First-principles data

- gas-phase reaction SeEt2 + HF → SeEtF + C2H6: r2SCAN-D4//PBE0-D3(BJ) (remark: not checked against measurements; the barrier from the reactants' complex may be much higher) one-step barrier height in enthalpy at 298 K with respect to the free reactants 262.0 kJ/mol